DFT results

rVV10 predicts that SiAsS in P-1 has a lowest Γ-point phonon frequency excluding acoustic modes (imaginary reported as negative) of 104.3 cm-1. rev-vdW-DF2 gives Au2GeSe3 in Imm2 a lowest Γ-point phonon frequency excluding acoustic modes (imaginary reported as negative) of -25.61 cm-1. DFT (r2SCAN) predicts that BaMgPd2Cd2 in P-3m1 has a lowest Γ-point phonon frequency excluding acoustic modes (imaginary reported as negative) of 45.51 cm-1. DFT (PBEsol) gives In4NPAs2 in P3m1 (+3% biaxial strain parallel to (10-10)) a lowest Γ-point phonon frequency excluding acoustic modes (imaginary reported as negative) of 34.08 cm-1. DFT (r2SCAN) predicts that Pd2In3 in P-3m1 (+2.4% [0001] uniaxial strain) has a lowest Γ-point phonon frequency excluding acoustic modes (imaginary reported as negative) of 90.58 cm-1. DFT (PBEsol) gives RbZn4P3 in R-3m a lowest Γ-point phonon frequency excluding acoustic modes (imaginary reported as negative) of 43.61 cm-1. hybrid DFT (HSE06) predicts that Ba2IrZnO6 in Fm-3m (remark: not the ground state) has a lowest Γ-point phonon frequency excluding acoustic modes (imaginary reported as negative) of 113.7 cm-1. DFT (PBEsol) predicts that AlSiO3 in P-31m has a lowest Γ-point phonon frequency excluding acoustic modes (imaginary reported as negative) of 265.1 cm-1. HSEsol gives HfNb4 in C2/m a lowest Γ-point phonon frequency excluding acoustic modes (imaginary reported as negative) of 20.24 cm-1. PET-MAD-S 1.6 (machine-learned potential) gives BaCaS2 in R-3m (+1.6% biaxial strain in the (0001) plane) a lowest Γ-point phonon frequency excluding acoustic modes (imaginary reported as negative) of 105.5 cm-1. MEAM (force field) gives Si5C in P-6m2 (-3% [1-100] uniaxial strain) a lowest Γ-point phonon frequency excluding acoustic modes (imaginary reported as negative) of 69.63 cm-1. DFT (PBEsol) gives SrAgSCl in P4/nmm (+2.4% [001] uniaxial strain) a lowest Γ-point phonon frequency excluding acoustic modes (imaginary reported as negative) of 42.75 cm-1. PET-OMat-S (machine-learned potential) gives MoCr7 in I4/mmm a lowest Γ-point phonon frequency excluding acoustic modes (imaginary reported as negative) of 173.3 cm-1. HISS predicts that Ca2CuAuO4 in P4/mmm has a lowest Γ-point phonon frequency excluding acoustic modes (imaginary reported as negative) of -76.52 cm-1. DFT (PBEsol) predicts that LaAuAgGe2 in I-4m2 has a lowest Γ-point phonon frequency excluding acoustic modes (imaginary reported as negative) of 45.67 cm-1, an ab-plane electron-phonon resistivity at 300 K of 20.14 micro-ohm cm, a phonon resistivity ρph parallel to c at T = 300 K of 17.48 micro-ohm cm, an electron-phonon mass enhancement parameter λ of 0.341 and a mean free path le of conduction electrons at 300 K of 10.44 nm. PET-OMat-S (machine-learned potential) predicts that HfNiCuIn in F-43m (-2% biaxial strain parallel to (001)) has a lowest Γ-point phonon frequency excluding acoustic modes (imaginary reported as negative) of 127.9 cm-1. DFT (PBEsol) gives CdGaSbSe in R3m a lowest Γ-point phonon frequency excluding acoustic modes (imaginary reported as negative) of 38.00 cm-1. DFT (PBEsol) predicts that Ti2GaP in Cmcm (at the lattice parameters of Zr2GaP) has a lowest Γ-point phonon frequency excluding acoustic modes (imaginary reported as negative) of 72.45 cm-1. DFT (PBEsol) gives BaCdAl in I4/mmm a lowest Γ-point phonon frequency excluding acoustic modes (imaginary reported as negative) of 69.33 cm-1. DFT (PBEsol) gives zinc-blende CdTe in F-43m (+1% biaxial strain in the (110) plane) a lowest Γ-point phonon frequency excluding acoustic modes (imaginary reported as negative) of 137.4 cm-1, a mean κ_lat (T = 300 K) of 6.471 W/(m·K) and a direction-averaged lattice contribution to the thermal conductivity at 300 K with every element isotopically pure of 6.609 W/(m·K). Experimentally, unstrained CdTe (F-43m) has a thermal conductivity of 0.06 W/(cm K), or 6 W/(m K) (300 K). hybrid DFT (HSE06) predicts that Ru2AlGa in P4/mmm has a lowest Γ-point phonon frequency excluding acoustic modes (imaginary reported as negative) of 100.5 cm-1. DFT (PBEsol) predicts that ZrVO4 in Pc has a lowest Γ-point phonon frequency excluding acoustic modes (imaginary reported as negative) of 130.0 cm-1. DFT (PBEsol) gives SrCaSn2O6 in Imm2 a lowest Γ-point phonon frequency excluding acoustic modes (imaginary reported as negative) of -47.35 cm-1, a mean high-frequency relative permittivity of 4.379 and a directionally averaged long-wavelength refractive index of 2.093. DFT (PBEsol) gives RbKCaH4 in I4mm (sheared by +1.8% between the [001] and [100] axes) a lowest Γ-point phonon frequency excluding acoustic modes (imaginary reported as negative) of 65.26 cm-1, a mean high-frequency relative permittivity of 3.071 and a directionally averaged long-wavelength refractive index of 1.752.